DFT results

PBEsol run on 2H-CuScO₂, -2% biaxial strain in the (0001) plane (remark: doubtful) finished: strain perpendicular to the (0001) plane = 1.133 %
r2SCAN run on Ru₉Rh (P6̄m2), +2.4% biaxial strain in the (0001) plane finished: strain perpendicular to the (0001) plane = -1.347 %
PBE run on ψ-Au₃In₂, -1.2% biaxial strain in the (0001) plane finished: strain perpendicular to the (0001) plane = 1.023 %
PBE run on Li2TaNbO6 (R3), -2.4% biaxial strain in the (0001) plane finished: strain perpendicular to the (0001) plane = 1.429 %
rev-vdW-DF2 run on BN (P6̄m2), -0.8% biaxial strain in the (0001) plane finished: strain perpendicular to the (0001) plane = -0.047 %
PBEsol run on SiGe (P6₃mc), -3% biaxial strain in the (0001) plane finished: strain perpendicular to the (0001) plane = 1.219 %
r2SCAN run on In₃Al₃N₄As₂ (P3m1), +1.5% biaxial strain in the (0001) plane finished: strain perpendicular to the (0001) plane = -0.982 %
PBE+D3(BJ) run on TaWSe₄ (P6̄m2), +0.5% biaxial strain in the (0001) plane finished: strain perpendicular to the (0001) plane = -0.320 %